Computed values

The (111) surface of Fe3Pd4 (space group C2/m) was studied in DFT (r2SCAN), where its surface energy σ equals 1.79 J/m^2.

Within DFT (r2SCAN), the (001) surface plane of monoclinic Ca8Ta11PO38 (space group P2) (remark: perhaps lowered by a distortion) is found to have a surface energy σ of 0.94 J/m^2.

The (001) surface plane of tetragonal Ta3Te2 (space group I4/mmm) was studied in DFT (r2SCAN), where its surface energy σ equals 0.07 J/m^2.

Within DFT (r2SCAN), the (01-11) surface plane of trigonal Zr8Ga4CN3 (space group P-3m1) is found to have a surface energy σ of 1.76 J/m^2.

The (114) surface of Ni5Zn2Si (space group I4/mmm) (no spin) was studied in DFT (r2SCAN), where its surface energy σ equals 1.71 J/m^2.

The (100) surface plane of alpha-BaAlF5 was studied in DFT (r2SCAN), where its surface energy σ equals 0.55 J/m^2.

The (12-31) surface plane of trigonal CuIr2O6 (space group P321) was studied in DFT (r2SCAN), where its surface energy σ equals 1.58 J/m^2.

Within r2SCAN+U, the (10-14) surface of NiGe(BO3)2 (space group R-3) is found to have a surface energy σ of 0.97 J/m^2.

Within DFT (r2SCAN), the (310) surface plane of tetragonal Ru2Be2Ga (space group P4/mbm) is found to have a surface energy σ of 2.44 J/m^2.

The (010) surface plane of orthorhombic La2Cu9In3 (space group Pnnm) was studied in DFT (r2SCAN), where its surface energy σ equals 1.14 J/m^2.

The (101) surface plane of monoclinic Bi2O2(SO4) (space group C2/c) was studied in DFT (r2SCAN), where its surface energy σ equals 0.47 J/m^2.

Within DFT (r2SCAN), the (120) surface of Ba3SiO (space group Pnma) (remark: perhaps lowered by a distortion) is found to have a surface energy σ of 0.55 J/m^2.

The (100) surface plane of sulvanite-type Cu3VTe4 (space group P-43m) was studied in r2SCAN+rVV10, where its surface energy σ equals 0.58 J/m^2.

Within DFT (r2SCAN), the (121) surface of CdGaBO4 (space group I-4) (remark: may be polar) is found to have a surface energy σ of 1.22 J/m^2.

Within DFT (r2SCAN), the (101) surface plane of monoclinic CsSb2F7 (space group C2/c) is found to have a surface energy σ of 0.16 J/m^2.

The (30-31) surface plane of hexagonal BaPd3Cu2 (space group P6/mmm) was studied in r2SCAN+rVV10, where its surface energy σ equals 1.52 J/m^2.

Within DFT (r2SCAN), the (101) surface plane of bct In is found to have a surface energy σ of 0.35 J/m^2. When In (I4/mmm) is measured, the mean surface energy is 0.63 J/m² (generally measured just below the melting point).

Within r2SCAN+rVV10, the (211) surface plane of tetragonal Ga4SnSb2Se (space group I-42m) is found to have a surface energy σ of 0.67 J/m^2.

The (01-12) surface plane of trigonal Li3GdP2 (space group P-3m1) was studied in DFT (r2SCAN), where its surface energy σ equals 0.84 J/m^2.

Within DFT (r2SCAN), the (01-11) surface plane of trigonal SrCa2P2 (space group P-3m1) (remark: perhaps lowered by a distortion) is found to have a surface energy σ of 0.74 J/m^2.

The (11-20) surface plane of rhombohedral HoMo6Se8 (space group R-3) was studied in DFT (r2SCAN), where its surface energy σ equals 0.44 J/m^2.

Within DFT (r2SCAN), the (110) surface plane of orthorhombic V2Cr3Si3 (space group Ibam) is found to have a surface energy σ of 2.15 J/m^2.

The (110) surface plane of orthorhombic CuInSeS (space group I212121) was studied in DFT (r2SCAN), where its surface energy σ equals 0.46 J/m^2.

The (114) surface plane of tetragonal SrZnBi2 (space group I4/mmm) was studied in DFT-PBEsol, where its surface energy σ equals 0.58 J/m^2.